Simulation summary

initially bare monoclinic ZrO2(-111), then modified (O replaced by 2 Cl: 3.0 per nm²), recoil ejection of ZrCl from the surface, kick along the outward normal to the group ZrCl as a whole with ligands that it shared with its neighbours, which has 4 Zr-O, 1 Zr-Cl and 1 Cl-Zr bonds to the surface and whose Zr lies 2.35 Å below the highest atom, 1.33 nm² cell at 0 K, one trajectory after a recoil of 21.91 eV, the departing fragment being the kicked atoms with any ligands that hung on them, less any that have broken away | r²SCAN molecular dynamics | kinetic energy of the leaving fragment in the normal direction, t = 9.17 fs 20.07 eV | kinetic energy of the leaving fragment in the normal direction, t = 19.05 fs 16.82 eV | kinetic energy of the leaving fragment in the normal direction, t = 29.54 fs 13.64 eV | kinetic energy of the leaving fragment in the normal direction, t = 40.68 fs 10.65 eV | kinetic energy of the leaving fragment in the normal direction, t = 54.04 fs 7.60 eV | kinetic energy of the leaving fragment in the normal direction, t = 70.72 fs 5.50 eV
β-Si3N4(0001) with 6.0 NH2 and 6.0 NH per nm², then modified (NH2 replaced by Br: 0.7 per nm²), recoil ejection of SiBr from the surface, kick along the outward normal to the group SiBr as a whole, which has 3 Si-N bonds to the surface and whose Si lies 2.30 Å below the highest atom, 1.50 nm² cell at 0 K, one trajectory after a recoil of 64.16 eV, the departing fragment being the kicked atoms with any ligands that hung on them, less any that have broken away | r²SCAN molecular dynamics | kinetic energy of the leaving fragment in the normal direction, t = 36.67 fs 45.24 eV | kinetic energy of the leaving fragment in the normal direction, t = 41.91 fs 43.54 eV | kinetic energy of the leaving fragment in the normal direction, t = 87.02 fs 1.03 eV | kinetic energy of the leaving fragment in the normal direction, t = 105.52 fs 0.94 eV
initially bare Al(111), then modified (added O: 7.3 per nm²), recoil ejection of AlO from the surface, kick along the outward normal to the group AlO as a whole with ligands that it shared with its neighbours, which has 8 Al-Al, 1 Al-O and 2 O-Al bonds to the surface and whose Al lies 0.70 Å below the highest atom, 0.83 nm² cell at 0 K, one trajectory after a recoil of 11.66 eV, the departing fragment being the kicked atoms with any ligands that hung on them, less any that have broken away | r²SCAN molecular dynamics | kinetic energy of the leaving fragment in the normal direction, t = 7.49 fs 10.67 eV | kinetic energy of the leaving fragment in the normal direction, t = 15.02 fs 9.12 eV | kinetic energy of the leaving fragment in the normal direction, t = 22.64 fs 7.51 eV | kinetic energy of the leaving fragment in the normal direction, t = 32.08 fs 5.71 eV | kinetic energy of the leaving fragment in the normal direction, t = 43.81 fs 4.05 eV | kinetic energy of the leaving fragment in the normal direction, t = 56.53 fs 2.71 eV
hydroxylated monoclinic HfO2(001), with 7.6 bridging OH per nm², then modified (OH replaced by F: 5.7 per nm²), recoil ejection of Hf from the surface, kick along the outward normal to the Hf atom, which has 4 Hf-O and 2 Hf-F bonds to the surface and lies 1.16 Å below the highest atom, 1.06 nm² cell at 0 K, one trajectory after a recoil of 21.52 eV, the departing fragment being the kicked atoms with any ligands that hung on them, less any that have broken away | r²SCAN molecular dynamics (remark: may be off, as the trajectory didn't conserve energy well) | kinetic energy of the leaving fragment in the normal direction, t = 281.5 fs 2.58 eV | kinetic energy of the leaving fragment in the normal direction, t = 310 fs 3.93 eV | kinetic energy of the leaving fragment in the normal direction, t = 334 fs 4.15 eV